Simulation summary

| Formula | Space group | Case | Method | Surface broken bond density D_b [per nm²] | Constrained (uniaxial-strain) modulus M normal to the plane [GPa] |
|---|---|---|---|---|---|
| TiO2 | P4_2/mnm | cleavage fracture on (101) planes, rutile-type, interlayer spacing 0.97 Å at the cleavage plane, O as the top layer of each surface | r2SCAN | 15.9 | 458 |